Sr₂Ag₄BiSb₃ in C222, no. 21, gallium substitutional on antimony (GaSb) (4-fold site), substituted fraction x = 1/9 by optB88-vdW → DOS within ~0.4 eV of EF 0.281 states/eV per atom
CaLaAgTe₃ in P2₁/m, no. 11, (001) face, 9.5-Å-thick slab by LDA → calculated Eg 0.74 eV
CuBiSF₂ in Cmcm, no. 63, (100) face, 3.8-Å-thick slab by r²SCAN → surface formation energy 0.23 J/m^2
ThNpO₂Se₂ in Imma, no. 74 by GGA-PBEsol → magnetization M 0.50 μ_B/atom
In2Te3 in C2/m by r2SCAN+D3(BJ) → DOS within ~0.4 eV of EF 0.309 states/eV per atom
TiNbAlN in P-6m2, no. 187, (11-20) face, 7.5-Å-thick slab by GGA-PBEsol → DOS within ~0.2 eV of EF 0.721 states/eV per atom
Sc₆Zn₅Si in Cmmm, no. 65, (010) face, 21.0-Å-thick slab by HISS (remark: doubtful: it includes the strain energy of another functional's geometry) → surface formation energy 1.56 J/m^2
YLuCl₂Br₄ in C2, no. 5 by LDA (VWN) (remark: doubtful: it includes the strain energy of another functional's geometry) → E_mix (ref. YClBr₂ and LuClBr₂, both C2/m) 0.109 meV per atom
Ba₂InO₄ in I4/mmm, no. 139, (001) face, 6.6-Å-thick slab by r²SCAN → avg. NN distance rNN 2.324 Å, height difference between the highest and lowest nuclei in the film 4.258 Å, minimum interatomic distance 2.114 Å
B3N2As in P3m1, Te substituting for As (site 2 of 2), 1 in 8 by r²SCAN → doped-site bond distance d_avg, averaged over the 4 nearest neighbours 2.921 Å, volume change per atom 15.07 %
MgLaIr2Ge2 in P-3m1, (10-10) surface, 11.2 Å film by HSE (remark: doubtful) → DOS within ~0.2 eV of EF 0.462 states/eV per atom
Mo₂SSeTe₂ in Cm, no. 8, 2D slab, number of layers: 1 by SCAN+rVV10 → calculated Eg 1.42 eV
half-Heusler CaAuBi, (110) face, 19.4-Å-thick slab by r²SCAN → avg. NN distance rNN 2.941 Å, height difference between the highest and lowest nuclei in the film 17.46 Å, minimum interatomic distance 2.804 Å
Mg₄La₂IrCu in Amm2, no. 38 by sX-LDA → DOS within ~0.4 eV of EF 0.529 states/eV per atom
ordered Ga₀.₇₅Al₀.₂₅N in R3m, no. 160, neutral aluminum-on-gallium antisite defect (AlGa) (site 2 of 3), supercell of 32 atoms by LDA → calculated width of the largest electronic gap close to EF 2.463 eV, calculated occupied-unoccupied gap 2.463 eV [lab value: Ga0.75Al0.25N (alloy, amorphous): optical gap = 4.1 eV (film, from transmission cutoff near 300 nm, UV-visible transmission)]
K₂B₂S₇ in P-1, no. 2, strontium substitutional on potassium (SrK), substituted fraction x = 1/8 by r2SCAN+D4 (remark: doubtful: it includes the strain energy of another functional's geometry) → ΔE_sub -0.73 eV
NbSn2S6 in R-3 by r2SCAN+D3(BJ) → DOS within ~0.2 eV of EF 0.253 states/eV per atom
WGe2 in P6222 by SCAN → E_form 0.17 eV per atom
LaRh₆Si₃Sb in P-6m2, no. 187, aluminum substitutional on silicon (AlSi), substituted fraction x = 1/9 by r2SCAN+SOC → DOS within ~0.4 eV of EF 0.392 states/eV per atom
CdHgZn₆Se₈ in Cm, no. 8 by MACE-MPA-0 (machine-learned potential) → E_form -0.63 eV per atom
cristobalite-like GeSe₂ in I-42d, no. 122 by HSE → calculated width of the largest electronic gap close to EF 2.276 eV, calculated occupied-unoccupied gap 2.276 eV [lab value: GeSe2 (amorphous): optical gap = 2.2 eV (optical absorption)]
Ba₂PtPdGa₆ in R-3m, no. 166, (11-20) face, 13.1-Å-thick slab by r2SCAN+SOC → workfunction 3.65 eV
NbSiSb in P4/nmm, no. 129, (101) face, 6.6-Å-thick slab by HSE → workfunction 4.76 eV
Ca₂InGaN₂ in P4mm, no. 99, tin substitutional on gallium (SnGa), substituted fraction x = 1/4 by GGA-PBEsol (remark: doubtful) → DOS within ~0.4 eV of EF 0.112 states/eV per atom